Calculated properties

amorphous In-Ga-Zn oxide (In:Ga:Zn = 4:2:3), In atom (bonded to 6 O; to 5 O without the defect; 3.93 Å from the defect) at an O vacancy with one H 2.7 Å away (charge -1; as H on metal; the missing O was bonded to 1 In, 1 Ga and 1 Zn; the metals nearest to the vacant site are Zn at 1.8 Å, In at 1.8 Å, In at 2.8 Å, In at 2.9 Å and Ga at 3.1 Å) / LAK on r2SCAN geometries (remark: such values missed their lab check, which had only other elements; a learned potential made the glass; metals trap two of the electrons, and in HSE06 such forms are almost never as stable as charge +1) / ¹¹⁵In C_Q -131 MHz
aqueous-phase scission of the Si-C linkage by F⁻ in the Si(CH3)(OH)2-CH3 cluster representing a low-κ organosilicate dielectric, 1 M etchant, 3 more waters treated explicitly, associative channel / ωB97M-V/SMD//B3LYP-D4 (remark: this method missed its lab check; the change with temperature is unreliable) / free energy of activation ΔG_act (80 °C, max. rise from reactants or any prior minimum) 177.9 kJ mol⁻¹ / log10 of the per-bond transition state theory rate in s⁻¹ at 80 °C in 1 M etchant -13.4
clean amorphous HfO2, surface Hf atom (bonded to 5 O, and to S of the adsorbate; 1.7 Å below the adsorbate-free surface's top heavy atom) beside reacted H2S (split into SH (on Hf) and H (on O)), adsorption density 0.84 nm⁻² / r2SCAN on r2SCAN+rVV10 geometries (remark: one small patch, and a learned potential made the glass; other products may be lower) / ground-state Bader charge of Hf 2.55 e / Bader charge of Hf with the core hole (hole charge included) 2.61 e
glassy In2O3, O atom (bonded to 4 In; 3.68 Å from the defect) at an O vacancy holding two H (charge +2; as one H on metal and a hydroxyl; the missing O was bonded to 4 In; nearest metals In at 2.0 Å, In at 2.3 Å, In at 2.4 Å, In at 2.9 Å and In at 4.0 Å) / r²SCAN (remark: such values missed their lab check; a learned potential made the glass) / ¹⁷O quadrupole coupling C_Q (eQV_zz/h) 3.50 MHz / EFG asymmetry parameter η 0.20
wurtzite-structure ZnS, stress-free, lowest unconstrained path found for polarization reversal in 48 formula units / LDA (remark: not checked against measurements) / ferroelectric switching energy barrier 90.1 meV per formula unit
amorphous Al2O3 on amorphous InGaZnO4, Zn atom (bonded to 3 O at 1.99 to 2.10 Å and 1 Ga at 2.46 Å; 1.8 Å from the defect's centre; 3.9 Å into the amorphous InGaZnO4 from the interface) at an O vacancy (charge 0; 3.9 Å into the amorphous InGaZnO4 from the interface) in a stack / r2SCAN ΔSCF on HSE06 geometries (remark: atoms' shifts narrowly missed their lab check; one small model of the interface; includes a wider rearrangement of the stack) / ΔBE (Zn 2p, same atom, with defect minus without) -0.68 eV
rocksalt magnesia, Mg vacancy, net magnetization 1 μB (q = -1), 0 μB (q = -2) / DD-r2SCAN (remark: such barriers missed their lab check, and real ones can be far lower) / Marcus-theory energy barrier to hole capture, initial charge -2 0.07 eV
H-passivated Ge(111) surface with one H bonded to each top-layer Ge, band of the antisymmetric Si-C stretch of CH3 bonded to Si (mixed with the rock of CH3 bonded to Si; 2 modes per cell) at the reacting site after the step Ge-H* + SiMe3(NMe2) → Ge-SiMe3* + HNMe2, 1.2 nm² supercell / GGA-PBEsol (remark: the product may have lower forms) / avg. bond length (stretching bonds) 1.875 Å
amorphous Ga-Zn oxide (Ga:Zn = 2:1), Ga atom (neighbours O at 1.81, 1.83, 1.89 and 1.92 Å; nearest metal Ga at 2.72 Å; 3.09 Å from the defect) at interstitial H (charge +1; as a hydroxyl; nearest metals Zn at 2.3 Å, Ga at 2.4 Å, Zn at 2.8 Å, Ga at 3.0 Å and Ga at 3.1 Å) / r2SCAN ΔSCF (remark: not checked against measurements; a learned potential made the glass; without the cell's charged background, about 0.2 eV higher per unit of positive charge) / Ga 2p chemical shift in binding energy, referenced to the average of all Ga sites in the defect-free film 0.72 eV
CuAu-I ordered InGaAs2 [P-4m2], Sb on Ga's site, an ordered alloy, in its lowest form at each charge / DD-r2SCAN (remark: not checked against measurements) / minimum eigenvalue of the elastic dipole tensor P(q = +1), electron chemical potential at the VBM (positive for a defect that expands the host) 5.9 eV / P_2 (principal elastic dipole components ordered P_1 ≤ P_2 ≤ P_3, positive = expansive), q = +1, E_F = E_VBM 9.5 eV / largest principal value of the elastic dipole tensor in charge state +1 with the Fermi level at the VBM (positive for lattice expansion) 9.5 eV
atomically adsorbed iodine on CH2CHCH2-covered CoSi2(111) (Si-terminated, initial CH2CHCH2 coverage 6.3/nm²), 1.12 nm² surface supercell / RPBE//rev-vdW-DF2 (remark: the same calculation in rev-vdW-DF2 missed its lab check on clean surfaces; the surface itself rearranges; the layer rearranges into a higher form than its reference, and a lower one may exist; the search may have missed a lower arrangement of the layer) / adsorption energy (negative values indicate binding) -1.06 eV / change in adsorption energy relative to the clean surface (positive = weaker binding) 0.91 eV
the sublimation Mg2(C10H18N2P)4(s) → Mg2(C10H18N2P)4(g) (C10H18N2P has SMILES CC(C)(C)c1n[n-]c(C(C)(C)C)p1), molecular crystal, space group P21/c, 2 formula units per primitive cell, an ordered model of a disordered crystal / rev-vdW-DF2 (remark: this method missed its lab check on differences between like compounds; this functional's sublimation energies depend on the pseudopotentials) / ΔE_sub (static, no vibrations) 224.1 kJ mol⁻¹ / Δ_subH at 298 K (approximated by static Δ_subE − 2RT) 219.1 kJ mol⁻¹ / cohesive energy of the crystal relative to unrelaxed molecules 232.5 kJ mol⁻¹ / negative of the monomer deformation energy in the crystal (−E_def) -8.4 kJ mol⁻¹
an In vacancy near the interface of pseudomorphic In0.5Ga0.5As on InP(001), 0.8 Å into the InP from interface 1, at a site bonded to 2 As + 2 P, Fermi level at the VBM of In0.5Ga0.5As, against tetragonal In / r²SCAN (remark: one site in one model; a broken-symmetry spin state; not checked against measurements) / E^f (q = -1) 3.90 eV
a shorted capacitor of wurtzite Al0.67Sc0.33N (0001) between Pt(111) electrodes, 8 cation planes thick, ordered alloy with zigzag chains of the rarer cation, fcc Pt strained to fit the film, single domain, with 1/3 F added for each outermost cation at its top interface / PBEsol on r2SCAN+rVV10 geometries (remark: not checked against measurements; an interface reacted; such voltages were far off in lab checks, mostly with the wrong sign) / built-in voltage V_bi (top minus bottom electron barrier, D = 0) -0.43 V
dimolybdenum carbide [#60], bound Cl–vacancy pair, with the vacancy on the C site, / RPBE on rescaled r2SCAN geometries (remark: not checked against measurements; the lowest interstitial has a host atom off its site, which may take a high barrier to reach; in the undisturbed crystal it would dissolve less, bind to vacancies more strongly and perhaps move faster) / base-10 logarithm of the number of vacancies per host atom needed to bind half of the chlorine atoms at 100 °C -20.3 / base-10 logarithm of the number of vacancies per host atom needed to bind half of the chlorine atoms at 400 °C -11.3 / base-10 logarithm of the number of vacancies per host atom needed to bind half of the chlorine atoms at 800 °C -7.2
SF6 adsorbed on GaN(0001), with NH2 on three in four of the top Ga atoms and NH3 on the rest, coverage 0.95 per nm², intact / RPBE-D3//r2SCAN+rVV10 (remark: not checked against measurements; the slab has an unscreened polarization field) / E_ads (negative for stable adsorption) -0.18 eV
Si(110) surface with each topmost Si atom bonded to one H atom, etch step (*Si)(*SiH)2SiH + Br2(g) → (*Si)(*SiH)2SiBr + HBr(g) (Br2 replacing H), 1.25 nm² supercell / r2SCAN+rVV10 / ZPE(adsorbed reactant state) − ZPE(separated reactants) 0.01 eV / ZPVE term in ΔE_r (sep. reactants → sep. products) -0.04 eV
bilayer of α-In2Se3-type In2S3, upper layer fourfold side up and lower layer fourfold side down, sliding from AbBcA BaCcB to AbBcA CbAaC stacking, ε_biaxial = -4%, registry given bottom first, anions in caps / r2SCAN+rVV10 (remark: not checked against measurements; a layer's own planes slip at some shifts, so it may keep its form only by symmetry) / lattice parameter fixed to that of the isolated monolayer at the same strain 3.713 Å / change in the electrostatic potential jump, upper minus lower vacuum -6.4 mV / switchable 2D sheet polarization (half the size of the change in dipole per area normal to the plane) 0.028 pC/m / interlayer adhesion energy 16.50 meV/Å^2 / interlayer shear strength 309 MPa
reaction Ru(dmpd)2* → Ru(dmpd)* + dmpd* on Ru(10-15) precovered with 1.2 dmpd per nm², 1.69 nm² cell, dmpd: 2,4-dimethylpentadienyl / harmonic transition-state theory on optB88-vdW//rev-vdW-DF2 (remark: the same calculation in rev-vdW-DF2 missed its lab check on clean surfaces' barriers; a lower path may have been missed; the saddle is mainly another motion than the bond's breaking; may be too fast, as any rise to the separated fragments isn't counted; DFT didn't follow the whole path) / decadic logarithm of the reactive sticking coefficient at 300 °C in the absence of blocking by the layer 0.0
the first transition state in the aqueous cleavage of the W-O bond of WO2(OH)-OWO2OH (a cluster model of WO3) by HF, 2 further explicit waters, etchant at 1 mol/L, a path on which the metal first binds the new group; at this point: W-F forms and H transfer / B3LYP-D4/C-PCM / interatomic distance r(W-O) for the bond to the departing group 1.883 Å / magnitude of the imaginary wavenumber 300 cm-1 / length of the forming W–F bond 2.391 Å / angle of the bond being formed to the leaving-group bond 78 degrees
gaseous Al(OEt)3, name: triethoxoaluminium / G0W0@ωB97X-D3(BJ)//ωB97X-D3(BJ) (remark: not checked against measurements) / E_B of occupied level 8 (numbered from the HOMO, degenerate levels grouped) 15.8 eV / E_B of occupied level 9 (numbered from the HOMO, degenerate levels grouped) 16.3 eV / E_B of occupied level 10 (numbered from the HOMO, degenerate levels grouped) 16.7 eV / E_B of occupied level 11 (numbered from the HOMO, degenerate levels grouped) 20.4 eV / E_B of occupied level 12 (numbered from the HOMO, degenerate levels grouped) 23.9 eV / E_B of occupied level 13 (numbered from the HOMO, degenerate levels grouped) 30.3 eV
bare monoclinic ZrO2(-111), Cl atom (bonded to Cl, and to Zr of the surface) of intact adsorbed Cl2, coverage 0.75 per nm² / PBEsol ΔSCF on r2SCAN+rVV10 geometries (remark: its lab check passed, but had no case like this; at best metastable, as a reacted form is lower; less sure, as electrons probably drifted into a level that the hole pulls down) / E_B(Cl 2p3/2) (adsorbate-free surface E_vac = 0, calibrated to one experimental line) 206.05 eV
OH-terminated SiO2(101) (α-cristobalite, single silanols, 4.9 OH nm⁻²), etch step (*O)SiCl3 + HCl(g) → *OH + SiCl4(g) (HCl breaking the last Si-O back bond; once the site has reacted with 2 HCl), 1.63 nm² supercell / HSE06-D3(BJ)//r2SCAN+rVV10 with a CCSD(T) cluster correction (remark: not checked against measurements) / adsorption energy of the pre-reaction complex (negative if exothermic) -0.49 eV / ΔE_rxn with reactants and products at infinite separation 0.64 eV / energy of the adsorbed products relative to the separated reactants 0.21 eV / desorption energy of the gas-phase product 0.44 eV
Al2O3(0001) (α phase, hydroxylated, terminal OH: 5.1 nm⁻², bridging OH: 5.1 nm⁻²), Cl atom (bonded to Al of the surface) of reacted BCl3 (split into BCl2 (on O) and Cl (on Al)), adsorption density 0.73 nm⁻² / r2SCAN ΔSCF on r2SCAN+rVV10 geometries (remark: not checked against measurements; other products may be lower) / Cl 2p3/2 binding energy shift relative to Cl bonded to B in gas-phase BCl3 -2.37 eV / ΔBE_initial(Cl 2p3/2) vs. Cl bonded to B in BCl3(g) -1.39 eV / final-state contribution to the Cl 2p3/2 core-level shift relative to Cl bonded to B in gas-phase BCl3 -0.98 eV
aqueous [Sc(SO4)(OH)(H2O)5], pentagonal bipyramidal, singlet, ligand bound by 1 sulfuryl O; ligand, in any protonation state: sulfate / B3LYP-D4/C-PCM with no outer waters / Sc–sulfuryl O bond length 2.152 Å / Sc–O(hydroxo) bond length 1.941 Å / min. Sc–water bond length 2.228 Å / Sc–H2O bond length (max) 2.304 Å
the aqueous equilibrium [Y(NO3)(H2O)7]²⁺ ⇌ [Y(NO3)(OH)(H2O)5]⁺ + H2O + H⁺, ligand, in any protonation state: nitrate / LC-ωPBE-D3(BJ)/SMD//B3LYP-D4 with no outer waters and a literature proton hydration energy (remark: the same calculation in ωB97M-V/SMD missed its lab check; the method's mean absolute error on like measurements is 4.1 log units) / acidity constant pK_a at 25 °C 6.9
c-boron nitride, F–vacancy pair moving on the N sublattice, path: the lowest for long-range travel, charge +3 / HSE (remark: the pair may not be bound; a rival form or path lies close; not checked against measurements) / lowest eigenvalue of the saddle-point elastic dipole tensor relative to the orientation-averaged ground state (positive for lattice expansion) -9.1 eV / middle principal value of the elastic dipole difference between the transition state and the orientational average of the ground state, positive for expansion -1.4 eV / largest principal value of the saddle-point elastic dipole tensor relative to the orientationally averaged ground-state dipole tensor (positive for lattice expansion) 35.7 eV
adsorbate-free Co(0001), I atom (bonded to Si, and to 2 Co of the surface; one of 2 alike) of intact adsorbed SiH2I2, adsorption density 1.19 nm⁻² / PBEsol ΔSCF on r2SCAN+rVV10 geometries (remark: not checked against measurements; at best metastable, as a reacted form is lower) / I 3d5/2 binding energy shift relative to I bonded to Si in gas-phase SiH2I2 (work function of the adsorbate-free surface added) -0.94 eV
bare Ir(111), band of the in-plane vibration of H bonded to three Ir (the lower in wavenumber of 2 such; one mode per cell) at the reacting site after the step Me* → CH2* + H* (earlier: Me is adsorbed alone), 1.0 nm² cell / r2SCAN+rVV10 (remark: not checked against measurements; other bonds also changed, which the equation doesn't show; the product may have lower forms) / infrared intensity I_⊥ (per cell, field perpendicular to the surface plane) 0.1 km/mol
Ga-Zn-O in the amorphous phase (Ga:Zn at. ratio 1:5), Zn atom (bonded to 4 O; 3.25 Å from the defect) at an O vacancy holding one H (charge +1; as H on metal; the missing O was bonded to 1 Ga and 2 Zn; nearest metals Ga at 1.8 Å, Zn at 1.9 Å, Zn at 2.4 Å, Zn at 3.3 Å and Zn at 3.6 Å) / HSE06 on r2SCAN geometries (remark: such values missed their lab check; a learned potential made the glass; the sign means little, as η is near 1) / ⁶⁷Zn quadrupole coupling C_Q (eQV_zz/h) -27.0 MHz
In-Ga-O in the amorphous phase (In:Ga at. ratio 1:1), O atom (bonded to 2 In and 1 Ga; 2.61 Å from the defect) at an O vacancy with one H 2.4 Å away (charge -1; as H on metal; the missing O was bonded to 1 In and 2 Ga; the metals nearest to the vacant site are Ga at 1.3 Å, In at 1.9 Å, Ga at 2.2 Å, Ga at 3.6 Å and In at 3.6 Å) / LAK on r2SCAN geometries (remark: such values missed their lab check; a learned potential made the glass; metals trap two of the electrons, and in HSE06 such forms are almost never as stable as charge +1) / ¹⁷O quadrupole coupling C_Q (eQV_zz/h) 3.38 MHz
N-modified Cu(110) (11.2 N nm⁻² added to the bare surface), recoil ejection of N from the surface, individual trajectory of nitrogen recoiling perpendicularly outward from the very top of the slab, initial kinetic energy 6.331 eV, 4 N–Cu bonds to the surface, 0 K, 0.72 nm² cell / r2SCAN molecular dynamics / site-projected magnetic moment of the N (atomic spheres) at 82.36 fs 1.91 μ_B